We ran PET-OMat-S (machine-learned potential) on RhCuAl4 [P4/mmm] and found that its shear modulus (Hill average) is 44.82 GPa, its Young's modulus (Hill average) is 118.2 GPa, its elastic constant C11 is 182.6 GPa, its elastic constant C12 is 34.45 GPa, its elastic constant C13 is 89.80 GPa and its elastic constant C33 is 203.5 GPa.
When CdZnTe₂ [P4̄m2, #115] is calculated with Stillinger-Weber (force field), the shear modulus (Hill average) is 19.91 GPa, the Young's modulus (Hill average) is 52.41 GPa, the elastic constant C11 is 81.92 GPa, the elastic constant C12 is 28.26 GPa, the elastic constant C13 is 35.47 GPa and the elastic constant C33 is 66.72 GPa.
When Ba3ZrSn2O9 [P-3m1] is calculated with SevenNet-l3i5 (machine-learned potential), the shear modulus (Hill average) is 88.88 GPa, the Young's modulus (Hill average) is 221.5 GPa, the elastic constant C11 is 262.2 GPa, the elastic constant C12 is 85.53 GPa, the elastic constant C13 is 87.86 GPa and the elastic constant C33 is 261.6 GPa.
When BaZrAg₂Sb₄ [P4mm, #99] is calculated with PET-OMAD-S (machine-learned potential), the shear modulus (Hill average) is 26.33 GPa, the Young's modulus (Hill average) is 68.80 GPa, the elastic constant C11 is 91.23 GPa, the elastic constant C12 is 55.05 GPa, the elastic constant C13 is 43.31 GPa and the elastic constant C33 is 74.32 GPa.